polar o-HfO2 co-doped on the cation sublattice with Gd (6.25%) and Ta (6.25%), stress-free, one quasi-random Hf28Gd2Ta2O64 cell, single domain, axis 1 the long one and 3 along the polarization as counted from fluorite by HSE (remark: not checked against measurements) => stiffness matrix element C44 95 GPa, stiffness matrix element C55 86 GPa, stiffness matrix element C66 129 GPa
amorphous Al2O3 with 7.2 OH per nm², surface Al atom (bonded to 4 O, and to O of the adsorbate; 2.4 Å below the adsorbate-free surface's top heavy atom) beside reacted CO2 (turned into CHO3 (with OH from the slab, on Al)), coverage 0.90 per nm² by HSE06 ΔSCF on r2SCAN+rVV10 geometries (remark: one small patch, and a learned potential made the glass; the surface is metastable, as it has a lower form; other products may be lower) => Al 2p3/2 relative binding energy (substrate line set to zero) 1.12 eV
freestanding (011)-oriented HfO2 thin film 8 cation layers thick, cut from the ferroelectric orthorhombic Pca2_1 phase, polar axis c, at -3% biaxial strain, bare by r2SCAN+rVV10 (remark: the same calculation in HSE06 missed its lab check; it may have no barrier to the lower form; only metastable; the k-mesh can miss a band edge) => ionization energy from the bulk VBM at the positive polar surface 6.60 eV, ionization energy from the bulk VBM at the negative polar surface 8.13 eV
Ru(0001) (clean surface), HfCl4 adsorbed on a full inhibitor layer of butanoic acid (bound by nPrCOOH → C4H7O2* + ½ H2; 6.3 per nm²), less one molecule per cell,, 1.57 nm² cell, gas at 10 Pa by transition-state theory on rev-vdW-DF2//r2SCAN+rVV10 (remark: not checked against measurements; with estimated vibrations) => log10(equilibrium coverage) of the molecularly adsorbed species at 250 °C, as a fraction of sites and with reactions neglected -10.6